Relaxed structures from a DFT study of the aqueous cleavage of the Si-N bond of Si(OH)2F-NHSiH3 (a cluster model of silicon nitride) by two HF; 3 further explicit waters, its parts already together

They can include metastable forms and fragments. Learned potentials proposed many of the starting structures.

The reactants' complex (3 F, 14 H, 1 N, 5 O and 2 Si atoms, singlet), relaxed in B3LYP-D4 in a continuum of water:
25
pbc="F F F"
O -0.336 1.636 -1.31
Si -1.335 0.372 -1.122
O -0.612 -1.086 -0.985
F -2.133 0.37 -2.53
N -2.387 0.51 0.199
Si -3.071 -0.715 1.228
F 1.308 -1.59 -2.681
F 3.105 -0.523 -1.729
O 2.653 0.016 0.634
O 0.872 -1.701 1.249
O 1.395 2.33 0.686
H 0.262 1.905 -0.571
H 0.068 -1.342 -1.664
H -2.67 1.465 0.428
H -3.428 -1.908 0.423
H -2.129 -1.148 2.293
H -4.282 -0.149 1.868
H 2.162 -1.09 -2.247
H 2.858 -0.193 -0.36
H 2.214 0.922 0.674
H 1.948 -0.673 0.945
H 0.245 -1.554 0.502
H 0.37 -1.49 2.053
H 1.94 3.107 0.475
H 0.982 2.529 1.543

The products' complex (3 F, 14 H, 1 N, 5 O and 2 Si atoms, singlet), relaxed in B3LYP-D4 in a continuum of water:
25
pbc="F F F"
O 0.429 1.224 1.327
Si -0.579 -0.074 1.652
O -0.264 -1.623 1.134
F -1.972 0.202 2.474
N 0.289 2.084 -1.318
Si -1.444 2.527 -1.683
F -1.383 0.248 0.192
F 0.221 -0.345 3.157
O 0.969 -0.148 -2.825
O 1.33 -2.898 3.032
O -0.161 -2.24 -1.508
H 1.924 -0.303 -2.878
H 0.272 -2.185 1.739
H 0.944 2.854 -1.505
H -2.107 1.328 -2.218
H -2.042 3.037 -0.437
H -1.356 3.588 -2.707
H 0.416 1.806 -0.314
H 1.124 1.392 1.979
H 0.606 1.259 -1.898
H -0.194 -2.044 -0.537
H 1.137 -2.079 3.522
H 0.909 -3.602 3.55
H 0.33 -3.072 -1.583
H 0.602 -0.938 -2.347

An intermediate (3 F, 14 H, 1 N, 5 O and 2 Si atoms, singlet), relaxed in B3LYP-D4 in a continuum of water:
25
pbc="F F F"
O 1.696 -0.432 0.326
Si 0.237 -1.176 0.791
O -0.691 -0.311 1.91
F 1.051 -2.01 2.053
N -0.301 -2.645 0.068
Si -1.243 -2.837 -1.367
F -0.557 -0.275 -0.458
F 0.69 3.396 0.899
O 0.177 1.272 -2.56
O 1.891 1.848 -0.747
O -1.252 2.23 1.567
H 2.461 -0.688 0.863
H -1.049 1.253 1.714
H -0.023 -3.504 0.538
H -1.424 -4.298 -1.579
H -0.588 -2.279 -2.58
H -2.593 -2.222 -1.273
H -0.481 1.956 -2.764
H -0.203 2.864 1.228
H 1.251 1.747 -1.543
H -0.267 0.655 -1.939
H 1.457 2.497 -0.11
H 1.856 0.918 -0.283
H -1.59 2.572 2.411
H -0.502 -0.531 2.835

An intermediate (3 F, 14 H, 1 N, 5 O and 2 Si atoms, singlet), relaxed in B3LYP-D4 in a continuum of water:
25
pbc="F F F"
O -0.587 0.909 0.197
Si -1.006 -0.339 1.195
O -0.721 -1.932 0.791
F -2.618 -0.386 0.715
N 0.867 -0.296 1.839
Si 1.572 1.329 2.223
F -0.388 0.721 -3.586
F -1.432 -0.004 2.738
O 1.303 -2.342 -1.127
O -2.18 1.815 -1.771
O 1.177 0.273 -1.826
H -1.275 1.242 -0.44
H 1.458 -0.754 1.134
H 1.008 -2.966 -1.808
H 2.645 1.11 3.217
H 0.506 2.175 2.788
H 2.123 1.877 0.971
H 0.927 -0.913 2.659
H -3.051 1.394 -1.83
H 0.58 -2.327 -0.462
H 1.273 -0.706 -1.668
H -1.664 1.442 -2.517
H -1.498 -2.405 0.456
H 0.671 0.586 -1.039
H 0.312 0.497 -2.849

The reactants' complex (3 F, 14 H, 1 N, 5 O and 2 Si atoms, singlet), relaxed in B3LYP-D4 in a continuum of water:
25
pbc="F F F"
O -1.397 -0.553 -1.364
Si 0.079 0.052 -1.665
O 1.265 -0.456 -0.661
F 0.477 -0.636 -3.071
N 0.019 1.742 -1.766
Si -1.368 2.786 -1.906
F 0.234 -3.116 2.17
F -2.389 -0.172 1.057
O 1.527 -3.028 0.143
O -0.605 -0.58 2.57
O 1.524 0.881 1.653
H -1.808 -0.413 -0.476
H 1.416 0.055 0.179
H 0.92 2.225 -1.775
H -0.862 4.171 -2.047
H -2.239 2.697 -0.707
H -2.194 2.435 -3.089
H 0.775 -3.098 1.292
H -1.592 -0.357 1.738
H 1.454 -2.104 -0.214
H 1.158 -3.607 -0.544
H 0.169 -0.025 2.3
H -0.308 -1.515 2.466
H 1.387 1.84 1.582
H 2.361 0.774 2.134
